compound & symmetry & case & functional & remark & result & observed \\
\hline
AlBNAs & Cm & (010) slab, 3.9 Å thick layer & DFT (r2SCAN) & - & mean density of states in a window of roughly ±0.2 eV centred on E$_{F}$ 0.434 states/eV per atom & - \\
Bi2O2Te & I4/mmm & - & DFT (r2SCAN) & doubtful: the gap is so narrow that the bands may be crossed or inverted & computed smallest valence-to-conduction band gap at the same k-point 1.345 eV & - \\
Na$_{3}$P$_{2}$NO$_{6}$ & Imm2 & - & DFT-PBEsol & - & polycrystalline shear wave velocity 2.090 km/s; Debye temperature from elastic wave velocities 284.0 K & - \\
AlCu & R-3m & (10-11) slab, 9.6 Å thick layer & rev-vdW-DF2 & doubtful & mean density of states in a window of roughly ±0.2 eV centred on E$_{F}$ 0.310 states/eV per atom & - \\
SnO$_{2}$ & P3$_{2}$21 & (0001) slab, 10.6 Å thick layer & optB88-vdW & - & ionization potential 7.02 eV & SnO2 (P42/mnm): ionisation energy = 7.9 eV \\
RuGeS & Pmn2$_{1}$ & Mn$_\text{Ru}$, x_Mn = 12.5% & r2SCAN+rVV10 & - & total magnetization of the cell 3 μB; maximum site-projected spin moment 3.124 μB & - \\
MoReS$_{4}$ & Cm & two-dimensional crystal, 1 monolayer & vdW-DF-cx & - & formation energy from the elements -0.71 eV/atom & - \\
K$_{2}$WCl$_{6}$ & Fm-3m & (111) slab, 5.8 Å thick layer & DFT-PBE & - & vacuum work function 4.14 eV & - \\
Ga$_{2}$AlP$_{3}$ & I-4m2 & - & PET-OMAD-S (machine-learned potential) & - & cell volume per atom 20.2 Å³/atom & - \\
Ta & Im-3m & (110) slab, 7.0 Å thick layer & EAM (force field) & - & γ$_{surf}$ 1.96 J/m² & Ta (bcc, Im-3m): mean surface energy = 2.8 J/m² \\
chalcopyrite ZnGeAs2 & I-42d & Se substituting for As, under +3% of biaxial strain in the (001) plane, 1 in 16 & r2SCAN+rVV10 & doubtful: it includes the strain energy of another functional's geometry & energy of substitution 0.31 eV & - \\
InGa$_{2}$AlO$_{6}$ & Cm & In$_\text{Ga}$[0] (6-fold site), 30 atoms/cell & DFT-PBE & - & avg. 1NN radial relaxation around the defect (+ outward, − inward) 0.125 Å; max. displacement of host atoms 0.177 Å & - \\